Calculated properties

amorphous In-Ga oxide (In:Ga = 2:1), O atom (bonded to 1 In and 2 Ga; 3.50 Å from the defect) at interstitial H (charge +1; as a hydroxyl; nearest metals Ga at 2.4 Å, In at 2.6 Å, Ga at 2.7 Å, In at 2.7 Å and Ga at 2.8 Å); r²SCAN (remark: not checked against measurements; a learned potential made the glass; without the cell's charged background, about 0.2 eV higher per unit of positive charge; with the core hole its sign may differ); initial-state O 1s binding-energy shift (relative to its element's mean in the defect-free film): 0.02 eV; initial-state O 1s binding-energy shift (relative to the same atom without the defect): 0.08 eV
niobium subnitride (space group #162), vacancy-mediated migration of Zn, on Nb's site, paired with a vacancy of Nb; PBEsol on r2SCAN geometries (remark: the same calculation in r2SCAN missed its lab check); activation energy of diffusion at a fixed vacancy concentration: 2.94 eV
bulk MgF$_{2}$ crystal (space group P42/mnm), etch reaction MgF2(s) + 2 CH3OH(g) → Mg(OCH3)2(g) + 2 HF(g); ωB97M-V//r2SCAN+rVV10 (remark: only r2SCAN+rVV10 has a lab check's verdict); overall reaction energy per atom removed: 5.51 eV
Hf-doped MgZnO$_{2}$ (Pmc2₁), 6.25% Hf_Zn, 1.3×10²¹ cm⁻³, ordered alloy, periodic array of neutral dopants, at the undoped r2SCAN lattice, no spin-orbit coupling; TASK on r2SCAN geometries (remark: not checked against measurements); band velocity relative to the undoped band's (corrected for the array's band folding, conduction band, at the level that one electron per dopant would reach): 0.92; spectral weight kept by the unfolded band (conduction band, at the level that one electron per dopant would reach): 69 %; share of the band on Hf (conduction band, at the level that one electron per dopant would reach): 1.8 %; share of the band on the replaced atom before doping (conduction band, at the level that one electron per dopant would reach): 2.1 %